Computed values

We ran r2SCAN meta-GGA on Pt substituting for Rh in KRhO2 (R-3m) (1 in 7) and found that its unit-cell edge length a is 3.226 angstrom, its lattice constant c is 17.04 angstrom, its average bond length at the dopant site (6 nearest neighbors) is 2.150 angstrom and its change in average atomic volume is 1.373 %.
When the MgNiSn2 (100) surface (Cmmm) (9.2 Å thick) is calculated with DFT-LDA, the WF is 4.34 eV.
When Mn substituting for Cu in Sr2Cu2SSeF2 (P4mm) (1 in 8) is calculated with HSE06 hybrid DFT (remark: doubtful: the moment doesn't fit the electron count, so bands are partly filled on this k-mesh), the calculated largest energy gap near the Fermi level is 2.043 eV, the calculated energy separation between the highest filled and lowest empty states is 0.000 eV, the total spin magnetic moment of the cell is 4.25 μ_B and the maximum site-projected spin moment is 3.932 μ_B.
We ran GGA-PBEsol on the LaCo2SiP (100) surface (I4mm) (7.9 Å thick) and found that its WF is 3.89 eV.
When a neutral vacant Sb site (Va_Sb) in Ni9Si2Sb (P4/mmm) (48-atom host supercell, chemical potentials taken from the elemental phases) is calculated with PET-OMat-S (machine-learned potential), the formation energy is 1.87 eV.
When Ga substituting for Si in Ge5Si (P2/m) (1 in 8) is calculated with r2SCAN meta-GGA, the unit-cell edge length a is 6.898 angstrom, the cell length b is 3.984 angstrom, the lattice constant c is 9.757 angstrom, the average bond length at the dopant site (4 nearest neighbors) is 2.432 angstrom and the change in average atomic volume is 0.285 %.
When L12 TaIr3 is calculated with HSE06 hybrid DFT, the calculated band gap is 0.00 eV.
We ran GGA-PBEsol on a neutral vacant La site (Va_La) (site 1 of 2) in La3ScSn12 (P4/mmm) (32-atom host supercell, chemical potentials taken from the elemental phases) (remark: doubtful) and found that its formation energy is 2.85 eV.